First-principles data

intermetallic Y3PdIn2Al3(10-10) surface (space group P-62m), 6.2-Å-thick slab
functional: DFT-LDA
density of states within about 0.2 eV of the Fermi level: 0.983 states/eV per atom

chromium manganese silicide CrMn2Si (space group Fm-3m), (110) facet, 9.8-Å-thick slab
functional: DFT (PBEsol)
remark: doubtful
density of states within about 0.2 eV of the Fermi level: 0.881 states/eV per atom
spin polarisation near the Fermi level: -21.71 %
largest spin moment on one atom: 1.833 μB

B8 AlP(10-10) surface, 18.6-Å-thick slab
functional: DFT (PBEsol)
density of states within about 0.2 eV of the Fermi level: 0.216 states/eV per atom

tantalum tungsten silicide TaWSi4 (space group P4/mmm), (110) facet, 11.4-Å-thick slab
functional: DFT-LDA
density of states within about 0.2 eV of the Fermi level: 0.570 states/eV per atom